First-principles data

We ran r2SCAN+rVV10 on ordered In0.25Ga0.75Se0.75S0.25 (P3m1, trigonal) (+1% equibiaxial strain in (0001)) and found that its electron effective mass is 0.15 electron masses.

When Sr2ZrRuO6 (P4/mmm, tetragonal) is calculated with SevenNet-l3i5 (machine-learned potential), the volume is 13.6 Å³ per atom.

When B2 SiRu (under 3 GPa) is calculated with PBEsol, the density is 8.806 g/cm³, the mean distance to the nearest neighbour is 2.510 Å and the mean distance from the Si site to its 14 nearest neighbours is 2.677 Å. As measured, SiRu (β, B2, Pm-3m) at ambient pressure has a density of 8.5 g/cm³.

We ran PBEsol+D3(BJ) on a sheet of CdCl2 and found that its formation energy is -1.13 eV per atom.